| Compound | System | Theory | Remark | Result |
|---|---|---|---|---|
| amorphous In-Zn-O with In:Zn = 1:2 | O atom (neighbours Zn at 1.91 Å (which has 4 O), Zn at 2.01 Å (5 O), Zn at 2.06 Å (4 O), In at 2.12 Å (6 O)), quenched, defect-free, sample ID 7, 1 eV broadening applied, energy calibrant: measured ZnO peak | r2SCAN with a full core hole | such values missed their lab check; a learned potential made the glass | oxygen K-edge XAS onset (0.25 Mb cross-section threshold) 531.90 eV; centre of gravity of the oxygen K-edge X-ray absorption spectrum over 528–548 eV 538.85 eV; location of the 1st of 3 maxima in the O K-edge absorption cross-section 533.6 eV; photon energy of O K-edge absorption peak 2 of 3 537.2 eV; O K-edge absorption peak energy (3rd of 3 peaks) 546.9 eV |
| amorphous Ga2O3 | Ga atom (bonded to 4 O; 2.84 Å from the defect) at an O vacancy with one H 2.5 Å away (charge -1; as H on metal; the missing O was bonded to 3 Ga; the metals nearest to the vacant site are Ga at 1.1 Å, Ga at 1.6 Å, Ga at 2.5 Å, Ga at 3.1 Å and Ga at 3.4 Å) | LAK on r2SCAN geometries | such values missed their lab check; a learned potential made the glass; metals trap two of the electrons | NQCC C_Q for Ga-71 -19.7 MHz |